[band alignment (HSE06, as a correction to r²SCAN+rVV10)] GeSi2O6 (#5), (001) slab: lowest carrier injection barrier from GaAs calculated with the HSE06 hybrid functional = 0.90 eV, HSE06 valence band offset (hole barrier) from GaAs at the most stable surface = 4.46 eV, HSE06 CBO vs. GaAs at the lowest-energy facet = 0.90 eV
[r2SCAN meta-GGA] Ni4In2RhRuO12 (R3): net spin moment = 0.1 μB per atom
[G₀W₀@r²SCAN (with r²SCAN's spin-orbit coupling added)] CdBeS2 (#33): calculated spin-orbit-corrected G0W0 minimum direct gap = 4.06 eV, calculated offset of the smallest direct gap above the band gap in G0W0 with SOC = 0.00 eV
[HSE06+D3] Bi3AsTe6 (R3m): net spin moment = 0.0 μB per atom
[r2SCAN meta-GGA] Ti8N5 (#115), (100) slab: E_surf = 1.8 J m⁻²
[r2SCAN meta-GGA] LiSr4BiTe3 (Pmmn): density ρ = 4.97 g cm⁻³, energy relative to the most stable decomposition products = 38 meV/atom, atomisation energy per atom = 3.64 eV/atom
[r2SCAN meta-GGA] Li3B3Te2O12 (#230), (100) slab: E_surf = 1.1 J m⁻²
[r²SCAN+U] monoclinic LiVO3 (C2/c): atomic volume = 12 Å^3/atom
[r²SCAN+rVV10] NaTaTe2 (P63/mmc) (remark: with spin-orbit coupling): energy relative to the most stable decomposition products = 57 meV/atom
[r²SCAN+U] NiV2O6 (P-1): OH adsorption free energy = 2.58 eV, OER overpotential = 1.35 V, ΔG(OH* → O*) = 2.36 eV
[r2SCAN meta-GGA] potassium lead chloride (KPb2Cl5) (#14): modulus of elasticity in shear = 12 GPa, elastic modulus = 31 GPa [observed: shear modulus 11.1 GPa (monoclinic, G55 component), Young's modulus 27 GPa (single crystal, E3, along axis 3, approximate)]
[HSE06+D3] diphosphorus triselenide (P2Se3) (#14): calculated smallest valence-to-conduction band separation at the same k-point = 2.46 eV, calculated E_gap with SO coupling = 2.22 eV, density ρ = 4.32 g cm⁻³, energy relative to the most stable decomposition products = -10 meV/atom
[r²SCAN+rVV10] InTe3 (#129), (001) slab: WF = 4.9 eV
[r2SCAN meta-GGA] MgPd2Pb2 (P-3m1): net spin moment = 0.0 μB per atom
[HSE06 with spin-orbit coupling where it matters, averaged at 300 K, over all directions] HgMoO4 (C2/c), carriers: holes: direction-averaged hole mass from HSE06 = 1.57 m0
[r2SCAN meta-GGA] Na16W7TeO32 (#215): E_form = -2.2 eV/atom
[r2SCAN meta-GGA] SrTi3O7 (#11): atomic volume = 14 Å^3/atom
[band alignment in G0W0 (on r²SCAN's bands)] Cs2GaAlTe4 (#121), (110) slab: IP (G0W0) = 4.02 eV, EA (G0W0, most stable surface) = 1.28 eV
[r2SCAN meta-GGA] ZnSc5Nb6O24 (#1): atomic volume = 12 Å^3/atom
[r²SCAN+rVV10] ThSe2 (P-3m1): density ρ = 6.49 g cm⁻³, energy relative to the most stable decomposition products = 140 meV/atom, atomisation energy per atom = 5.81 eV/atom [observed: ThSe2 (Pnma): density 8.5 g/cm³]
[r²SCAN+rVV10] CaHg3Cd3O6(OH)Cl (C2/m), (001) surface: ionization potential (semilocal DFT) = 8.50 eV, electron affinity χ from a semilocal functional = 7.58 eV
[r2SCAN meta-GGA] HfTaNbC3 (Imm2), dilute Cu solute: Cu solution enthalpy = 3.08 eV, Cu dissolution enthalpy under solute-saturated conditions = 3.08 eV, lattice volume change per dissolved copper atom = 8.5 Å3, heat of solution at saturation minus that from the element = 0.00 eV
[r2SCAN meta-GGA] KPt4Ge12 (Im-3): K0 = 106 GPa
[r2SCAN meta-GGA] Na2BiSbO6 (#34), (011) slab (remark: may be polar): E_surf = 0.8 J m⁻²
[r2SCAN meta-GGA] MnP-type RhSb, (001) slab: E_surf = 1.0 J m⁻²
[r2SCAN meta-GGA] Al4O3N2 (Cc): E_form = -2.5 eV/atom
[r2SCAN meta-GGA] ScPd2Cd (Fm-3m): modulus of elasticity in shear = 25.4 GPa, elastic modulus = 71.4 GPa
[r2SCAN meta-GGA] HfSn4O6 (P-421c): density ρ = 5.20 g cm⁻³, energy relative to the most stable decomposition products = 95 meV/atom, atomisation energy per atom = 5.27 eV/atom
[r²SCAN, without spin-orbit coupling, at 300 K] KY2AuO4 (#164): conduction-band density of states effective mass = 1.45 m0, valence-band DOS effective mass = 8.87 m0
[r2SCAN meta-GGA] Pt3In5 (C2/m): density ρ = 11.58 g cm⁻³, energy relative to the most stable decomposition products = 34 meV/atom, atomisation energy per atom = 4.21 eV/atom, D(EF) = 0.31 per eV per atom
[r2SCAN meta-GGA] CrOCl (Pmmn) (remark: the magnetic order is undecided): maximum on-site magnetic moment = 2.45 μB, magnetization = 0.71 T, ferromagnetic stabilization energy relative to the lowest competing magnetic order = 0.0 meV per magnetic atom
[r2SCAN meta-GGA] Ni3SeS (#146), (01-12) slab: r2SCAN energy change on adsorption of NH3 without dissociation = -1.02 eV